Calculated properties

Task: estimate the r²SCAN result for monoclinic Tl3Ca4O9 in C2/m, no. 12.
Answer: calculated band gap 0.0 eV

Task: estimate the HSE result for CdSiN2 in Pna21.
Answer: calculated band gap 2.9 eV

Q: What does HSEsol give for monoclinic Ba3SeO6 in C2/m, no. 12?
A: The calculated band gap is 4.8 eV.

Task: estimate the r²SCAN result for hexagonal ErCdGa in P-62m, no. 189 (remark: 4f levels left out).
Answer: calculated band gap 0.0 eV

Q: What does HSE give for tetragonal AgCd2AlS4 in I-4, no. 82?
A: The calculated band gap is 2.4 eV.

Task: estimate the HSE result for monoclinic K2Er2B2SeO10 in P21/c, no. 14 (remark: 4f levels left out).
Answer: calculated band gap 4.3 eV

Task: estimate the r2SCAN+rVV10 result for tetragonal Na2HgO2 in I4/mmm, no. 139.
Answer: calculated band gap 2.0 eV

Task: estimate the r²SCAN result for ZnInGeAs3 in C222.
Answer: calculated band gap 0.0 eV

Q: What does HSE give for Y2Zr5O13 in P1 (no spin)?
A: The calculated band gap is 5.6 eV.

Task: estimate the r²SCAN result for monoclinic Pr4Ni3C5 in C2/m, no. 12 (remark: 4f levels left out).
Answer: calculated band gap 0.0 eV

Task: estimate the DD-r2SCANH with spin-orbit coupling result for scheelite-type YAsO4.
Answer: calculated band gap 7.6 eV

Task: estimate the HSE result for CuHg2GaS4 in I-42m.
Answer: calculated band gap 1.0 eV

Task: estimate the r²SCAN result for monoclinic Ga3Te2S2 in C2/m, no. 12.
Answer: calculated band gap 0.0 eV

Q: What does HSE give for garnet-type Sr3Y2Ge3O12?
A: The calculated band gap is 5.1 eV.

Q: What does HSE06+D3 give for triclinic Ca4HfN4 in P-1, no. 2?
A: The calculated band gap is 2.3 eV.

Q: What does r²SCAN give for hexagonal Ca3RhN3 in P63/m, no. 176?
A: The calculated band gap is 0.0 eV.